DFT results

Formula  System  Method  Remark  Result
amorphous SiO2 surface bearing 4.1 OH groups per nm²  reaction CoCp(CO)2 → Co(C5H5)(CO)* + CO (CoCp(CO)2 = dicarbonyl(cyclopentadienyl)cobalt), A = 1.45 nm² per cell  r²SCAN+rVV10  one patch of a glass that a learned potential made; the slab has a lower form  Co–O separation at the saddle point for the bond that forms 2.07 Å; dTS(Co–C) of the bond cleaved in the reaction 2.72 Å; minimum possible magnitude of the transition state's imaginary frequency 50 cm-1
the reaction AlH(N(CH3)3)* → AlH* + N(CH3)3* on Mo(110)  -  optB88-vdW//rev-vdW-DF2  this method puts whole depositions too far uphill  reaction energy for separately adsorbed reactants and products 0.43 eV
clean silicon (001) surface with a 2×1 reconstruction  reaction Si3H8(g) → SiH(SiH3)2* + H* (dissociative adsorption; SiH(SiH3)2 goes to the Ge atom and H to the Si atom) at neighbouring atoms of two dimers in one row (bare Si and bare Ge), A = 2.36 nm² per surface cell  r²SCAN+rVV10  a state with two lone dangling bonds may have a lower, spin-polarized form  interatomic distance of the newly created Si-Ge bond in the reaction product 2.39 Å; interatomic distance of the newly created H-Si bond in the reaction product 1.49 Å
gaseous AlMe(nPr)⁻  singlet, anion of: methyl(propyl)aluminium  ωB97X-D3(BJ)  -  distance between the central Al atom and a coordinating C atom 2.050 Å; C–Al–C interatomic angle 97 °